{"formula": "NaCl-type BiSc", "xc": "PBEsol + Boltzmann transport with electron-phonon scattering", "remark": "the same calculation in r2SCAN missed its lab check; without dispersion, so weakly bound layers or chains may lie too far apart", "phonon-limited electrical resistivity at 295 K [μΩ cm]": 17.6, "phonon-limited electron mean free path at 295 K, calculated as ρλ divided by the phonon-limited resistivity [nm]": 22.3}
{"formula": "ZnInGaO4", "sg": "R3m", "case": "Ag on Zn's site", "xc": "HSE06", "remark": "less sure for a partly filled d or f shell; the host's gap may be too narrow", "charge-state transition level (0/+1) referenced to the VBM [eV]": 1.00, "donor ionization energy (0/+1) [eV]": 2.04, "acceptor ionization energy (−1/0) [eV]": 2.14, "charge-state transition level (−1/0) under the CBM [eV]": 0.90}
{"formula": "a free-standing (111) film of 3 cation layers cut from polar orthorhombic (Pca21) Hf0.5Zr0.5O2", "case": "polar axis c, Hf and Zr in alternate planes, with 4 H2O taken up on each face and 1 × (H⁺ taken off on the positive face and H⁺ added on the negative face) per 45 Å² cell", "xc": "r2SCAN+rVV10", "remark": "not checked against measurements", "average metal–oxygen bond distance for O bonded to 3 cations at the positively poled surface [Å]": 2.13, "average Bader charge of O_3c on the P+ surface [e]": -1.32, "average metal–oxygen bond distance for O bonded to 4 cations at the positively poled surface [Å]": 2.18, "average Bader charge of O_4c on the P+ surface [e]": -1.33, "mean bond distance of OH with 1 neighboring cation at the surface with positive polarization charge [Å]": 2.11, "mean Bader charge of OH ligands bound to 1 cation on the face at the positive end of the polarization [e]": -0.68}
{"formula": "first transition state in the aqueous cleavage of the Ge-H bond of GeH(SiH3)F-H (a cluster model of SiGe) by F⁻", "case": "3 further explicit waters, etchant at 1 mol/L, associative path; at this point: Ge-O forms and 2 H transfers", "xc": "B3LYP-D4/C-PCM", "Ge-H bond distance (bond to the leaving group) [Å]": 1.539, "imaginary-mode frequency νi (magnitude) [cm⁻¹]": 660, "Ge-O distance (forming bond) [Å]": 2.105, "∠(incoming group···central atom–leaving group) [°]": 90}
{"formula": "Al-doped rutile TiO2 with 2 Al replacing Ti and 1 O vacancy per 16 formula units", "case": "lowest arrangement found, (100) film at -2% biaxial strain, space group Cm, the ideal rutile cell's axes, single domain at 0 K and fixed strain", "xc": "LDA", "remark": "the same calculation in r2SCAN+rVV10 missed its lab check; the rutile cell can't hold a distortion that may lower it; undoped rutile TiO2 comes out much too soft", "out-of-plane differential permittivity averaged over fields from −1 to +1 MV/cm": 70.1, "out-of-plane induced polarization at 1 MV/cm (stiffer sense) [μC/cm2]": 6.09, "energy stored per unit volume at a through-thickness field of 1 MV/cm of the stiffer polarity [J/cm³]": 2.99}
{"formula": "a-GeS2", "case": "reaction Ge-S + H2O → Ge-OH + H-S of one molecule with one Ge-S bond, at one 2.14 Å bond picked for a low transition state and for a low product, with the attacked Ge bonded to 3 S, and the leaving S to 2 Ge at an angle of 100° to the bond, at the transition state", "xc": "r2SCAN+rVV10", "remark": "a learned potential made the glass; the attacked bond doesn't fully break", "wavenumber of the imaginary mode with the remaining glass immobilised [cm⁻¹]": 1098, "r(Ge_attacked–S_leaving) [Å]": 2.30, "Ge–O_mol distance at the attacked Ge [Å]": 1.86, "internuclear distance r from the transferred H to the O of the attacking molecule [Å]": 1.36, "distance of the transferred hydrogen atom from the leaving sulfur atom [Å]": 1.57}
{"formula": "reaction RuCp2* → Ru(Cp)* + (Cp)* on Ru(10-11)", "xc": "harmonic transition-state theory on r2SCAN+rVV10//rev-vdW-DF2", "remark": "the same calculation in rev-vdW-DF2 missed its lab check on barriers; the saddle is mainly another motion than the bond's breaking", "log10(kf/s⁻¹) at 200 °C": -0.1, "log10(kf/s⁻¹) at 300 °C": 2.1, "log10(kf/s⁻¹) at 400 °C": 3.7, "log10 kb (s⁻¹ per site, unit coverages) at 300 °C": -26.4, "log10 of the reaction probability per gas-surface collision at 300 °C": -0.2}
{"formula": "restructured fluorinated (-111)-oriented monoclinic ZrO2 surface with F, after exchanging 1.5 × 10¹⁴ O atoms/cm² for 2 F apiece", "case": "reaction O(surface) + 2 HF(g) → 2 F(surface) + H2O(g), 1.33 nm² cell", "xc": "rev-vdW-DF2//r2SCAN+rVV10", "remark": "not checked against measurements; a rebuilt layer, which a real surface needn't reach", "avg. reaction energy, zero to current coverage [eV]": -1.17, "coverage-averaged reaction energy, 0.8 nm⁻² → this coverage [eV]": -1.39}
{"formula": "the gas-phase dissociative electron attachment e⁻ + Htriaz → (CH3)2CHNN + NHiPr⁻", "case": "parent molecule: 1,3-diisopropyltriazene", "xc": "B2GP-PLYP-D3(BJ)//ωB97X-D3(BJ)", "remark": "not checked against measurements", "thermochemical reaction threshold ΔE(0 K) [eV]": 1.22}
{"formula": "gaseous ZrCpMe3", "case": "name: (cyclopentadienyl)trimethylzirconium", "xc": "ωB97M-V//ωB97X-D3(BJ)", "C 2p contribution to the hole orbital after ionisation without geometry relaxation [%]": 82, "Zr 4d contribution to the hole orbital after ionisation without geometry relaxation [%]": 10, "root-mean-square radius of the orbital emptied on vertical ionisation [Å]": 2.3}
{"formula": "polar Pca2₁ phase of HfO2 with 6.25 cat.% Co and compensating vacancies on 3.12% of O sites", "case": "stress-free, one quasi-random Hf30Co2O62 cell", "xc": "r2SCAN+rVV10", "average Bader charge of Co [e]": 1.36, "average Bader charge of Hf [e]": 2.72, "average Bader charge of O [e]": -1.36}
{"formula": "first reaction intermediate formed when the OH⁻ ion cleaves the Si-Ge bond of SiH3-GeH3 (a model cluster for SiGe) in aqueous solution", "case": "3 further explicit waters, etchant at 1 mol/L, associative path; at this point: adduct", "xc": "ωB97M-V/SMD//B3LYP-D4", "Si–Ge(leaving group) Wiberg bond index": 0.64, "IAO-derived charge of the silicon center [e]": 0.76, "intrinsic atomic orbital (IAO) charge of the departing germanium [e]": -0.09, "new-bond Si–O Wiberg index": 0.46}
{"formula": "amorphous SiO2 with 4.1 OH per nm²", "case": "etch step (*O)3SiF + H2O(g) → (*O)2SiF(OH) + *OH (H2O breaking the Si-O back bond), at a site where one Si atom starts bonded to F at 1.59, O at 1.60, O at 1.63, O at 1.63 Å, 1.45 nm² cell", "xc": "ωB97M-V//r2SCAN+rVV10", "remark": "not checked against measurements; one patch of a glass that a learned potential made; one site of one small amorphous model; the reference surface relaxed to a lower form; the surface is metastable, as it has a lower form", "initial-state adsorption energy E_ads (negative values indicate binding) [eV]": -0.72, "reaction energy ΔEr from the isolated reactants to the product [eV]": -1.16, "ΔE (separated reactants → product, best site) [eV]": -1.25}
{"formula": "one In atom on free-standing graphene with a divacancy rebuilt as three pentagons and three heptagons", "xc": "RPBE on r2SCAN+rVV10 geometries", "remark": "the same calculation in r2SCAN+rVV10 missed its lab check", "−ΔE_ads at the most stable site, relative to the free atom [eV]": 1.63, "transition-state energy relative to the isolated atom, for passage through the sheet [eV]": 5.94, "energy of the lowest-energy site referenced to the adatom on the pristine sheet [eV]": -1.26, "energy at the through-sheet saddle point with respect to an adatom on the defect-free sheet [eV]": 6.31}
{"formula": "amorphous Al2O3 surface with an OH density of 7.2 nm⁻²", "case": "MoO2Cl2 adsorbed on a full inhibitor layer of trichloro(propyl)silane (bound by Si(nPr)Cl3 + H* → SiC3H7Cl2* + HCl; 2.7 per nm²), 1.11 nm² cell, gas at 10 Pa", "xc": "transition-state theory on ωB97M-V//r2SCAN+rVV10", "remark": "not checked against measurements; one patch of a glass that a learned potential made; the slab has a lower form; with estimated vibrations", "base-10 logarithm of the equilibrium fractional coverage of the intact adsorbate at 400 °C, without reactions": -7.7}
{"formula": "the reaction NbCp(CO)3* → NbCp(CO)2* + CO* on Si-terminated NbSi2(10-12)", "xc": "RPBE//rev-vdW-DF2", "remark": "the surface itself rearranges; the barrier may be too low, as DFT didn't follow the whole path; the barrier may be far too high, as the path may not begin at the reactant's lowest pose; an earlier saddle may be higher", "energy barrier for the surface reaction from the adsorbed initial state [eV]": 0.32}
{"formula": "the aqueous cleavage of the Sn-O bond of Sn(OH)3-OGa(OH)2(H2O) (a cluster model of an oxide of In, Ga, Zn or Sn, such as IGZO or ITO) by F⁻", "case": "3 further explicit waters, etchant at 1 mol/L, a path on which the metal first binds the new group", "xc": "ωB97M-V/C-PCM//B3LYP-D4", "remark": "this method missed its lab check; includes the metal's uptake of water; the metal may hold too few waters; forms with a further bridge, which can be much lower, were left out", "G_rel of the reactant complex (RC) at 25 °C, with the infinitely separated reactants set to zero [kJ mol⁻¹]": -85.0, "free energy of TS1 (Sn–F formation with H transfer) relative to the isolated reactants at 25 °C [kJ mol⁻¹]": -54.9, "ΔG of the intermediate vs. separated reactants (bond intact, new ligand other than H2O on the metal, 25 °C) [kJ mol⁻¹]": -109.7, "Gibbs free energy change ΔG on going from the separated reactants to the second TS (Sn–O scission) at 25 °C [kJ mol⁻¹]": -62.0, "free energy of the product complex with respect to the isolated reactants at 25 °C [kJ mol⁻¹]": -90.3}
{"formula": "reaction intermediate of HfCl4 + SiH2Cl2 → HfHCl3 + SiHCl3 (ligand exchange, gas phase)", "case": "singlet, with both the old and the new bonds", "xc": "r2SCAN-D4//ωB97X-D3(BJ)", "remark": "not checked against measurements", "enthalpy minus the summed enthalpies of the isolated reactants, all at 298 K [kJ mol⁻¹]": 89.7}
{"formula": "gaseous PtMe2(cod)", "case": "name: (1,5-cyclooctadiene)dimethylplatinum", "xc": "B2GP-PLYP-D3(BJ)//ωB97X-D3(BJ)", "remark": "not checked against measurements; more diffuse functions might bind the anion more; the ion is at best metastable; a dipole-bound anion wouldn't show in this basis", "adiabatic EA [eV]": -0.18}
{"formula": "antipolar Pbca ZrO2 co-doped with 6.25% Al and 6.25% Gd on the cation sublattice and charge-compensated by 3.12% vacancies on the O sublattice", "case": "stress-free, one quasi-random Zr28Al2Gd2O62 cell", "xc": "r2SCAN+rVV10", "average Bader charge of Al [e]": 2.60, "average Bader charge of Zr [e]": 2.68, "average Bader charge of Gd [e]": 2.21, "average Bader charge of O [e]": -1.36}
{"formula": "reconstructed fluorinated (010) surface of β-Ga2O3, with F in terminal and bridging sites, following adsorption of 1.5 HF per nm²", "case": "1.37 nm² cell", "xc": "RPBE//r2SCAN+rVV10", "remark": "a rebuilt layer, which a real surface needn't reach", "ΔV_vac relative to the unmodified surface, referenced to the bulk-like potential in the slab interior [eV]": -0.23}
{"formula": "monoclinic HfO2", "sg": "No. 14", "case": "oxygen divacancy (V_{O}–V_{O}), charge +1, spin 1/2, on the O site with 4 Hf at a mean 2.20 Å and the O site with 3 Hf at a mean 2.08 Å, about C1 symmetry, nucleus: Hf with 6 O at 2.03 to 2.22 Å, with the most spin", "xc": "PBEsol on HSE06 geometries", "remark": "hardly checked against measurements for such a metal; the orbital term is left out, and may be large; the isotropic part lacks core polarization", "isotropic hyperfine coupling constant of ¹⁷⁷Hf [MHz]": 119, "¹⁷⁷Hf dipolar HFC A_dip (A∥ = A_iso + 2A_dip) [MHz]": 10.8}
{"formula": "lone Ti atom on unsupported monolayer 1H-MoS2 with one S vacancy on the upper face, under 6% in-plane biaxial tension", "xc": "r2SCAN+rVV10", "remark": "not checked against measurements; leaving the opening costs more", "energy barrier for penetration through the sheet from above, measured from the landing site [eV]": 0.83, "bottom-to-top penetration barrier (Eb) from the as-landed adsorbed state [eV]": 0.83, "barrier to cross the sheet from its most stable binding site [eV]": 0.93}
{"formula": "amorphous gallium-zinc oxide (5:1 Ga:Zn)", "case": "O atom (bonded to 3 Ga; 3.58 Å from the defect) at interstitial H (charge +1; as a hydroxyl; nearest metals Ga at 2.3 Å, Ga at 2.4 Å, Ga at 2.5 Å, Ga at 2.5 Å and Ga at 3.1 Å)", "xc": "HSE06 on r2SCAN geometries", "remark": "such values missed their lab check; a learned potential made the glass", "¹⁷O quadrupole coupling C_Q (eQV_zz/h) [MHz]": 5.32}
{"formula": "reaction Ir(cod)(Cp)* + O* → Ir(Cp)* + cyclo[CH(O)CH2CH2CHCHCH2CH2CH]* on Ir(111)", "case": "cod: 1,5-cyclooctadiene", "xc": "harmonic transition-state theory on RPBE//rev-vdW-DF2", "remark": "the path may rise further; only an estimate, as no saddle converged", "log10(kf/s⁻¹) at 200 °C, per site at unit coverages": 12.7, "log10(kf/s⁻¹) at 300 °C, per site at unit coverages": 12.7, "log10(kf/s⁻¹) at 400 °C, per site at unit coverages": 12.7, "log10 kb (s⁻¹ per site, unit coverages) at 300 °C": 4.5}
{"formula": "rs-ZnO with 4.17% In and 2.08% charge-compensating vacancies on the cation sites", "case": "stress-free, one quasi-random Zn45In2O48 cell", "xc": "r2SCAN", "remark": "not checked against measurements", "lattice parameter a [Å]": 4.282}
{"formula": "gaseous AlH2I⁻", "case": "doublet, anion of: dihydridoiodoaluminium", "xc": "ωB97X-D3(BJ)", "Al–H distance (center to ligand) [Å]": 1.623, "Al–I distance [Å]": 2.634, "bond angle ∠(H–Al–H) [°]": 113, "θ(H–Al–I) [°]": 106}
{"formula": "Ca/Ta co-substituted Pca2₁ ZrO2 (Ca on 3.12% of cation sites, Ta on 6.25% of cation sites)", "case": "stress-free, one quasi-random Zr29Ta2CaO64 cell, single domain, axis 1 the long one and 3 along the polarization as counted from fluorite", "xc": "LDA", "remark": "not checked against measurements", "stress-form piezoelectric constant (e33) [C m⁻²]": -1.72, "stress-form piezoelectric constant (e31) [C m⁻²]": -1.26, "stress-form piezoelectric constant (e32) [C m⁻²]": -1.66, "stress-form piezoelectric constant (e15) [C m⁻²]": -0.17, "stress-form piezoelectric constant (e24) [C m⁻²]": 0.79}
{"formula": "gaseous Ti(OiPr)2⁺", "case": "doublet, cation of: diisopropoxotitanium", "xc": "ωB97X-D3(BJ)", "Ti–O distance (center to ligand) [Å]": 1.739, "bond angle ∠(O–Ti–O) [°]": 130}
{"formula": "Lu-doped tetragonal (P42/nmc) ZrO2 with Lu on 6.25% of cation sites and compensating vacancies on 1.56% of O sites", "case": "stress-free, one quasi-random Zr30Lu2O63 cell", "xc": "r2SCAN+rVV10", "remark": "not checked against measurements", "VRH bulk modulus [GPa]": 194, "shear modulus (Voigt–Reuss–Hill average) [GPa]": 78}
{"formula": "gas-phase dissociation TiCl3(StBu)⁺ → TiCl2(StBu)⁺ + Cl", "xc": "ωB97M-V//ωB97X-D3(BJ)", "remark": "not checked against measurements; the ion is at best metastable", "D(0 K) [eV]": 2.45}
{"formula": "amorphous multicomponent oxide with In, Ga and Zn cations in a mole ratio of 4:2:3", "case": "Zn atom (bonded to 5 O; 3.16 Å from the defect) at interstitial H (charge -1; as H on metal; nearest metals In at 1.8 Å, In at 2.1 Å, Zn at 2.5 Å, Ga at 2.5 Å and Zn at 3.2 Å)", "xc": "LAK on r2SCAN geometries", "remark": "such values missed their lab check; a learned potential made the glass; usually not the lowest form at this charge", "nuclear quadrupole coupling constant C_Q of ⁶⁷Zn [MHz]": -14.0}